Simulation summary

## LiHS (Ama2), +6.75% shear strain between [001] and [010]
PBEsol results
remark: without LO-TO splitting
top optical phonon: 2548 cm⁻¹

## Ni1 O1 (#131), uniaxial ε_[100] = +2%, ε⊥ = 0
SevenNet-l3i5 (machine-learned potential) results
lowest optical phonon at the zone centre (negative if imaginary): 113.8 cm⁻¹

## SnGeSi6 (R3m)
PBE results
lattice constant a: 7.997 Å
lattice constant c: 9.766 Å
density: 3.315 g/cm³
mean distance to the nearest neighbour: 2.424 Å

## As3 In4 P1 (#215), +0.8% axial strain in the [111] direction
PET-OMAD-S (machine-learned potential) results
volume: 28 Å³ per atom